First-principles data

Cd solute atom in the Σ9 (221)/[1-10] symmetric tilt GB of face-centred cubic Al, one segregated atom for every 0.96 nm² of boundary; PBEsol (remark: the same calculation in r2SCAN missed its lab check); impurity segregation energy from substitutional solution in bulk aluminum, energetically most favourable site (negative if bound): -0.23 eV